- θ-TaN in P-6m2: vdW-DF-cx density of electronic states g(E) within roughly 0.4 eV on either side of the Fermi level 0.055 states/eV per atom
- ScAlCl6 in R-3, germanium at the aluminum position, 1 out of 4: DFT (PBE) calculated maximum bandgap in the neighbourhood of the Fermi energy 1.532 eV, calculated occupied-unoccupied gap 0.000 eV
- ordered Si0.75Ge0.25 in P-4m2: GFN1-xTB (tight binding) volume per atom 23 Å^3/atom
- IrPtSi2 in P21/m, (0 1 0) surface, 7.1 Å thick: DFT (LDA) E_vac − E_F 5.1 eV
- TiW in Cmmm, (100) surface, 7.8 Å film: DFT (LDA) γ_surf 3.0 J m-2
- ordered Mg0.5Cd0.5ZnSiO4 in C2: DFT (r2SCAN) calculated E_gap 3.2 eV
- Al in R-3m: DFT (PBEsol) density of electronic states g(E) within roughly 0.4 eV on either side of the Fermi level 0.250 states/eV per atom
- Hf2CN in Pmmn: SevenNet-0 (machine-learned potential) volume per atom 12 Å^3/atom
- Ga3As2P in I-4m2, (1 0 0) surface, 8.0 Å thick: r2SCAN+rVV10 γ_surf 0.9 J m-2
- wurtzite AlN in P63mc: HSE06@PBE calculated minimum direct band gap 5.467 eV; vs experimental value: band gap 6.0 eV (direct)
- Au2Cu3Al5 in C2/m: DFT (PBE) cell length a 12.48 Å, length of lattice vector b 4.179 Å, c 7.351 Å, D_calc 7.678 g/cm3, mean nearest-neighbour distance 2.510 Å, angle β between the conventional lattice vectors a and c 125.8 deg
- BaSrTiSnO6 in Pmmm: DFT (PBE) volume per atom 13 Å^3/atom